compound, space group, system, method, remark, result
TiNiSi, F-43m, -, DFT-PBE, -, directional harmonic mean hole mass ⟨1/mh*⟩⁻¹ 1.117 m0; Hill-averaged shear modulus GH 92.41 GPa; modulus of elasticity (Hill average) 231.4 GPa; elastic stiffness c11 261.4 GPa; elastic stiffness c12 102.5 GPa
Y2Ga2AlInN6, P1, -, DFT (LDA), -, directional harmonic mean hole mass ⟨1/mh*⟩⁻¹ 1.528 m0; energy relative to the composition-weighted average of YGaAlN₃ and YGaInN₃ in their Cm forms -7.721 meV per atom
BN (boron nitride), P6̄m2, "sheet, 5-layer-thick film", rev-vdW-DF2, -, directional harmonic mean hole mass ⟨1/mh*⟩⁻¹ 2.107 m0
GaIn₃Se₃S, Pm, -, PBE+D3(BJ), -, directional harmonic mean hole mass ⟨1/mh*⟩⁻¹ 0.161 m0; Hill-averaged shear modulus GH 16.30 GPa; modulus of elasticity (Hill average) 41.10 GPa; frequency of the highest optical mode at Γ in the computed cell 285.9 1/cm; energy relative to the composition-weighted average of In₃GaSe₄ and In₃GaS₄ in their Pm forms -0.146 meV per atom
LaRbCl₄, R3̄m, -, DFT-PBE, doubtful, directional harmonic mean hole mass ⟨1/mh*⟩⁻¹ 2.304 m0
Hf3ZrO8, P1, -, AM05, -, directional harmonic mean hole mass ⟨1/mh*⟩⁻¹ 1.786 m0
Zr₂SSe₃, Cm, "sheet, 1-layer-thick film", r2SCAN+D3(BJ), -, directional harmonic mean hole mass ⟨1/mh*⟩⁻¹ 0.213 m0
TaAgCu₂Se₄, P4̄2m, -, DFT-PBE, -, directional harmonic mean hole mass ⟨1/mh*⟩⁻¹ 0.627 m0
Al₂InN₃, Cm, -, DFT-PBE, doubtful, directional harmonic mean hole mass ⟨1/mh*⟩⁻¹ 1.383 m0
BiSbV₂O₈, P422, -, DFT-PBEsol, -, directional harmonic mean hole mass ⟨1/mh*⟩⁻¹ 0.299 m0; frequency of the highest optical mode at Γ in the computed cell 763.3 1/cm
Sn2SSe, Amm2, "sheet, 3 layers", DFT (LDA), doubtful, directional harmonic mean hole mass ⟨1/mh*⟩⁻¹ 0.132 m0
TiSc₂SiO₇, Cm, -, DFT-PBEsol, doubtful, directional harmonic mean hole mass ⟨1/mh*⟩⁻¹ 5.115 m0
AlInScN₃, P3m1, -, DFT-PBE, -, directional harmonic mean hole mass ⟨1/mh*⟩⁻¹ 0.698 m0
CsTlClBr, P4mm, -, DFT-PBEsol, -, directional harmonic mean hole mass ⟨1/mh*⟩⁻¹ 0.594 m0
WMoPb₂O₈, I4̄, -, DFT-PBE, -, directional harmonic mean hole mass ⟨1/mh*⟩⁻¹ 1.353 m0
Zr₃HfO₈, P1, -, DFT-r2SCAN, doubtful, directional harmonic mean hole mass ⟨1/mh*⟩⁻¹ 2.646 m0